r2SCAN with HSE06 band edges run on orthorhombic ScLaO3, Sc-on-La antisite defect finished: transition level above valence band (+1/0) = 0.67 eV, transition level below conduction band (+1/0) = 5.18 eV, transition level above valence band (0/-1) = 5.29 eV, transition level below conduction band (0/-1) = 0.56 eV
r2SCAN with HSE06 band edges run on monoclinic YSr2SbO6 (P2_1/c), Mn-for-Sb substitution finished: emission width at 300 K (hole capture at charge -2) = 0.73 eV
r2SCAN+rVV10 run on antimonselite (Sb2Se3), neutral Sb vacancy, Wyckoff position 4c at (0.03, 0.25, 0.17), Sb-rich limit finished: unrelaxed formation energy = 3.25 eV, change of net moment = 1 μB
r2SCAN+rVV10 run on orthorhombic UCuCsSe3(1 0 0) surface (Cmcm), top layer UCuCsSe3, then UCuCsSe3 finished: moment within spheres of topmost atoms (U) = 2.48 μB
r2SCAN run on Cr2GeC MAX phase (P63/mmc), (10-10) surface, ending in Ge (out of Cr2Ge) over 2 Cr (out of Cr2Ge) and 2 C finished: tensile surface stress averaged over directions = 2.2 N/m
r2SCAN with HSE06 band edges run on monoclinic Al3GaN4 (Cm), Al self-interstitial, under the most favorable growth conditions for the defect (remark: further charges may be stable) finished: formation energy with Fermi level at valence band top (charge -3) = 26.32 eV
r2SCAN with HSE06 band edges run on monoclinic Zn3MgO4 (Cm), Al-for-Mg substitution, under the most favorable growth conditions for the defect finished: formation energy with Fermi level in mid gap = -1.08 eV
r2SCAN with HSE06 band edges run on monoclinic WBaO4 (P2_1/c), N-for-O substitution, 4e site at (0.22, 0.73, 0.55), most favorable growth conditions for the defect finished: formation energy with Fermi level at valence band top (charge +3) = -2.11 eV, formation energy with Fermi level at valence band top (charge +2) = -1.31 eV, formation energy with Fermi level at valence band top (charge +1) = 0.45 eV, formation energy with Fermi level at valence band top (charge 0) = 2.56 eV, formation energy with Fermi level at valence band top (charge -1) = 4.72 eV